First-principles data

Formula; Symmetry; Method; Result
monoclinic CrNa2KH6; P21/c; r²SCAN; "NN Cr–H separation 1.71 Å; NN Na–H separation 2.26 Å; NN K–H separation 2.45 Å"
tetragonal Ca8P5Br; I-4; r²SCAN; "NN Ca–P separation 2.82 Å; NN Ca–Br separation 3.04 Å"
monoclinic SnSrLi2Br6; C2/c; r2SCAN+rVV10; "NN Li–Br separation 2.50 Å; NN Sn–Br separation 2.80 Å; NN Sr–Br separation 3.00 Å"
Na2CaBiH; P4/mmm; r²SCAN; "NN Na–H separation 2.36 Å; NN Ca–H separation 2.54 Å; NN Ca–Bi separation 3.33 Å"
orthorhombic gold diantimonide (AuSb2); Pnnm; r2SCAN+rVV10; NN Au–Sb separation 2.76 Å
Au7In2SnBi2; C2/m; r²SCAN; "NN Au–In separation 2.67 Å; NN Au–Bi separation 2.93 Å; NN Au–Sn separation 2.93 Å"
monoclinic ReCa2N3; C2/c; r²SCAN; "NN Re–N separation 1.84 Å; NN Ca–N separation 2.41 Å"
monoclinic TaPb2K3S6; C2/m; r2SCAN+rVV10; "NN Ta–S separation 2.49 Å; NN Pb–S separation 2.92 Å; NN K–S separation 3.06 Å"
HfIrAuZn; I-4m2; r²SCAN; "NN Hf–Au separation 2.82 Å; NN Hf–Ir separation 2.82 Å; NN Ir–Zn separation 2.82 Å"
triclinic V2O3F3; P1; r2SCAN+U; "NN V–O separation 1.62 Å; NN V–F separation 1.84 Å"
PtVTe2; P21/c; r2SCAN+rVV10; "NN Pt–Te separation 2.60 Å; NN V–Te separation 2.73 Å"
monoclinic AlNaF5; C2/c; r²SCAN; "NN Al–F separation 1.77 Å; NN Na–F separation 2.25 Å"
monoclinic Sn3AlPt2Ca2; Cm; r²SCAN; "NN Pt–Al separation 2.56 Å; NN Pt–Sn separation 2.71 Å; NN Ca–Pt separation 2.95 Å"
tetragonal Co3Ca2As4; P-4m2; r²SCAN; "NN Co–As separation 2.26 Å; NN Ca–Co separation 3.10 Å"
TiNb3In2C2; P3m1; r²SCAN; "NN Ti–C separation 2.12 Å; NN Nb–C separation 2.18 Å; NN Ti–In separation 3.01 Å; NN Nb–In separation 3.04 Å"
tetragonal Al3Ni4Mg; P4/mmm; r²SCAN; "NN Ni–Al separation 2.43 Å; NN Mg–Ni separation 2.68 Å"